{"compound": "cubic Mn7Mg", "space_group": "Im-3m, No. 229", "method": "r²SCAN", "largest atomic moment [μB]": 3.94, "magnetisation [T]": 0.40, "size of the spin polarisation at Fermi level [%]": 12, "lead of parallel spins over the best other order [meV per magnetic atom]": -219.9}
{"compound": "trigonal TiMgLuH7", "space_group": "P3m1, No. 156", "method": "r2SCAN+rVV10", "net moment [μB/atom]": 0.0}
{"compound": "Ba2Sb2Te5", "space_group": "Pnma", "method": "r²SCAN", "density [g/cm³]": 5.57, "energy above competing phases [meV/atom]": 56, "cohesive energy [eV/atom]": 3.24}
{"compound": "rhombohedral AlFe3C", "space_group": "R-3m, No. 166", "method": "r²SCAN", "shear modulus [GPa]": 84, "Young's modulus [GPa]": 214}